Computed values

| Compound | Symmetry | Theory | Result |
|---|---|---|---|
| CaMg6Al | Amm2 | DFT (r2SCAN) | 3p-projected electron count per Al site in the occupied bands 3.5; EF-referenced center of mass of the occupied Al 3p partial DOS -2.08 eV |
| Ti12Zn3Sb | Pmmm | DFT (r2SCAN) | 3d-projected electron count per Ti site in the occupied bands 3.1; EF-referenced center of mass of the occupied Ti 3d partial DOS -1.22 eV; 3d-projected electron count per Zn site in the occupied bands 9.9; EF-referenced center of mass of the occupied Zn 3d partial DOS -7.12 eV; 5s-projected electron count per Sb site in the occupied bands 1.5; EF-referenced center of mass of the occupied Sb 5s partial DOS -10.84 eV |